formula  symmetry  case  theory  result
zinc-blende GaP  F-43m  Cd on Ga's site next to O on P's site, charge 0, atom: Cd with 3 P at 2.50 Å and 1 O at 2.59 Å, part of the defect  DFT (r2SCAN)  ground-state q_Bader(Cd) 0.66 e
zinc-blende CdTe  F-43m  I on Te's site, charge +1  DFT (r2SCAN)  average net Bader charge of 4 cadmium atoms at a distance of 3.1 Å from the defect centre 0.62 e; average net Bader charge of 11 tellurium atoms at a distance of 4.7 Å from the defect centre -0.59 e